| formula | case | functional | remark | nuclear quadrupole coupling constant C_Q of ⁶⁷Zn [MHz] | electric-field-gradient (EFG) asymmetry η |
|---|---|---|---|---|---|
| amorphous form of InGaZnO4 | Zn atom (bonded to 5 O; 3.70 Å from the defect) at interstitial H (charge +1; as a hydroxyl; nearest metals Zn at 2.2 Å, In at 2.5 Å, In at 2.6 Å, Ga at 2.6 Å and In at 2.7 Å) | DFT-r2SCAN | such values missed their lab check; a learned potential made the glass | -15.5 | 0.46 |